Computed values

Within DFT (r2SCAN), Ba2PbBr3I3 (P-62m) (remark: doubtful: the cell and its end members may not have kept one structure) is found to have a BaBrI–PbBrI mixing energy (P-62m endmembers as reference) of 11.30 meV/atom.